First-principles data

When YScInN3 [Imm2] (uniaxial strain ∥ [001]: -1.5%) is calculated with DFT-PBEsol, the maximum distance from Sc to its first-shell neighbors is 2.359 Å and the mean transverse strain ε_trans is 0.357 %. When CrSiO3 [Pmma] (on the lattice of ZnSiO3) is calculated with SOGGA, the computed VBM–CBM gap is 0.45 eV. When ScGaBr6 [Fm-3m] is calculated with DFT-PBEsol, the effective mass of electrons is 0.20 m_0. When CaC2 [I4/mmm] (+4.5% biaxial strain in the (001) plane) is calculated with mBJ, the effective mass of electrons is 0.52 m_0. We ran SOGGA on Hf6GeAs2 [P3] (remark: doubtful: it includes the strain energy of another functional's geometry) and found that its formation enthalpy is -0.80 eV per atom. We ran HSE06+D3(BJ) on C6H10INO2 [P-1] (pressurized to 4 GPa) (remark: doubtful) and found that its effective mass of electrons is 3.06 m_0. When LaMnGe [Pmmn] (90-degree spiral spin configuration) is calculated with HISS, the computed VBM–CBM gap is 0.00 eV. We ran DFT (LDA) on TaZr2C2 [P63/mmc] (remark: doubtful: it includes the strain energy of another functional's geometry) and found that its formation enthalpy is -0.68 eV per atom.